First-principles data

Compound & Space group & System & Theory & Result \\
\hline
InScCu2O2Te2 & P4mm & 15 GPa & LDA & average DOS within approximately ±0.2 eV of the Fermi level 0.198 states/eV per atom \\
cobalt nickel germanide (CoNi2Ge3) & P4/mmm & - & PBEsol & formation energy from the elements -0.11 eV atom⁻¹ \\